With r2SCAN, we obtain for the (11-20) surface of BaGaSiH (P3m1) a surface energy σ of 0.8 J/m2.
Calculations on a neutral S vacancy in hexagonal CsNdS2 (P6_3/mmc) with r2SCAN+rVV10 (remark: 4f moments left out) yield a ΔM_tot per vacancy of 0.98 μB.